First-principles data

At the r2SCAN meta-GGA level, MgMnTe2 (#115) shows a K_0 of 39 GPa.
According to Eliashberg theory (on r²SCAN's linear response, with PBEsol's spin-orbit correction), Au2ZnAl2 (P-3m1) (spin-orbit: if heavy) has a clean-limit coherence length (r2SCAN, with any SOC correction) of 643 nm, a r2SCAN pairing gap variation over the Fermi surface, with spin-orbit correction if any of 55 % and a product λ⟨ω²⟩ of EPC constant and mean square phonon frequency of 150 meV².
According to r2SCAN meta-GGA, LaNi5In (#194) has a theoretical density of 8.75 g/cc, a formation energy with respect to competing phases of 0 meV atom⁻¹, an energy of cohesion of 4.49 eV atom⁻¹ and a total DOS at the Fermi energy of 0.80 per eV per atom.
According to r2SCAN meta-GGA, the (0 0 1) surface plane of La2MgIn8 (#123) has a surface energy σ of 0.79 J/m^2.
According to Boltzmann equation in r²SCAN+U, LiV4O10 (#1) (remark: without scattering by spins) has a r2SCAN+U anisotropy ratio (max/min) of the lattice thermal conductivity at 300 K of 3.16, a lattice thermal conductivity along the least conductive direction at 300 K (r2SCAN+U) of 0.72 W/(m·K) and a r2SCAN+U BTE lattice thermal conductivity κ_lat at 300 K, averaged over x, y and z of 1.58 W/(m·K).
At the r2SCAN meta-GGA level, AgZnInTe3 (#8) shows a lowest r2SCAN phonon frequency among zone-center optical and cell-doubling modes of 25 1/cm.
According to r2SCAN meta-GGA, CuPt-type In0.5Ga0.5P has a lattice thermal conductivity along the most conductive direction at 300 K (BTE, r2SCAN) of 45.66 W/(m·K) and a r2SCAN gain in phonon thermal conductivity at 300 K with all elements monoisotopic of 2.7 %.
According to r²SCAN+rVV10, Sc2N (#227) has a net magnetization of 0.00 μB per atom.